DFT results

[PBE] zinc-blende cuprous chloride (space group F-43m), (110) face, 9.4 Å thick: ionisation energy = 5.43 eV
[AM05] Cd3SeTe2 (space group I-4m2), (100) face, 9.0 Å thick: ionisation energy = 5.24 eV
[HSE06@PBE] Si3N4, (0001) film, about 7 Å thick, with P for the outermost N: ionisation energy = 6.71 eV
[r2SCAN+rVV10] ordered W0.5Mo0.5Se2 (space group Pmma), nanosheet, 4-layer: ionisation energy = 5.11 eV
[RPBE] CdSe (cadmium(II) selenide) (space group Fm-3m), (110) face, 8.0 Å thick: ionisation energy = 4.87 eV [observed: CdSe (wurtzite, P63mc): ionisation energy = 6.62 eV ((110) face, photothreshold)]
[HSE06@PBE] HfGeO4 (space group I41/a), (001) surface, 5.2 Å film: ionisation energy = 8.71 eV
[HSEsol] α-cristobalite silicon dioxide, (001) face, 7.1 Å thick: ionisation energy = 9.39 eV [observed: SiO2 (amorphous): ionisation energy = 9.4 eV]
[PBEsol] hexagonal diamond elemental silicon, (10-10) face, 13.3 Å film with H-terminated surfaces: ionisation energy = 4.46 eV
[PBEsol] S2SnSr (space group P2_1/c), (010) face, 5.8 Å thick: ionisation energy = 3.81 eV
[PBEsol] ordered Sc0.6Ga0.4N (space group I4/mmm), (110) face, 4.4 Å thick: ionisation energy = 3.87 eV
[HSEsol] 1T-SSeSn, nanosheet, 2-layer (remark: doubtful): ionisation energy = 6.92 eV
[PBE] Al3As3Ga2P2 (space group R3m), (11-20) face, 5.9 Å thick: ionisation energy = 5.43 eV
[PBE] N3Sc2Y (space group Immm), (010) face, 9.4 Å thick: ionisation energy = 3.33 eV
[rev-vdW-DF2] scheelite-type PbWO4 (space group I41/a), (001) surface, 9.0 Å film: ionisation energy = 7.21 eV
[PBEsol] SnPS3, sheet: ionisation energy = 5.82 eV
[HSE06@PBE] AlGaLi2O4 (space group C2/m), (010) face, 5.8 Å thick: ionisation energy = 7.60 eV
[PBE] AlAs2In2Sb (space group P3m1), (11-20) face, 8.7 Å thick: ionisation energy = 4.92 eV
[LDA] CdSe3Zn2 (space group P3m1), (11-20) face, 4.0 Å thick: ionisation energy = 5.92 eV
[PBEsol] ordered Sn0.5Si0.5O2 (space group Cmmm), (010) face, 6.4 Å thick: ionisation energy = 7.59 eV
[LDA] GeN4SiSn (space group P2_1/m), (010) face, 6.2 Å thick: ionisation energy = 6.16 eV
[PBE0@PBE] AlInO3 (space group C2/m), (100) face, 6.3 Å thick: ionisation energy = 8.32 eV
[LDA] C2SiZr (space group R3m), (11-20) face, 6.6 Å thick: ionisation energy = 3.84 eV
[LDA] Al2O3 (aluminium oxide), (0001)-oriented slab, t ≈ 13 Å, outermost Al atoms replaced with Ga: ionisation energy = 6.64 eV
[PBE] AgIrLa2Sb2 (space group R3m), (11-20) face, 4.7 Å thick: ionisation energy = 3.36 eV